* Ca3S2Se (11-20) surface (No. 187), 6.0 Å thin film: r²SCAN+rVV10 (remark: doubtful: it includes the strain energy of another functional's geometry) surface energy 1.0 J/m2
* AlCuNi (11-20) surface (No. 156), 5.3 Å thin film: DFT (r2SCAN) (remark: doubtful: it includes the strain energy of another functional's geometry) surface energy 1.8 J/m2
* B20 chromium monosilicide (001) surface, 9.1 Å thin film: MACE-MPA-0 (machine-learned potential) surface energy 2.1 J/m2
* MoCrAl (I4mm), (110) surface, 8.7 Å film: DFT (PBE) (remark: doubtful: it includes the strain energy of another functional's geometry) surface energy 2.1 J/m2
* Al4Ni3 (001) surface (No. 12), 13.6 Å thin film: DFT (PBEsol) surface energy 1.6 J/m2
* Au5CuSn6 (P-3m1), (10-10) surface, 11.2 Å film: DFT (PBEsol) surface energy 0.8 J/m2
* Ni2LaSi (11-20) surface (No. 166), 4.0 Å thin film: DFT (LDA) surface energy 1.8 J/m2
* TiZr3N2 (010) surface (No. 38), 11.5 Å thin film: PET-MAD-S 1.6 (machine-learned potential) surface energy 2.3 J/m2
* CsBSe3 (001) surface (No. 14), 8.9 Å thin film: PET-OMAD-S (machine-learned potential) surface energy 0.3 J/m2
* rutile ruthenium oxide (100) surface, 8.9 Å thin film: DFT (PBE) (remark: doubtful: it includes the strain energy of another functional's geometry) surface energy 1.4 J/m2
* IrTaSi2 (100) surface (No. 31), 8.3 Å thin film: DFT (PBEsol) (remark: doubtful: it includes the strain energy of another functional's geometry) surface energy 1.6 J/m2
* GaIn2As2Sb (010) surface (No. 44), 6.5 Å thin film: PBEsol+D3(BJ) (remark: doubtful: it includes the strain energy of another functional's geometry) surface energy 0.8 J/m2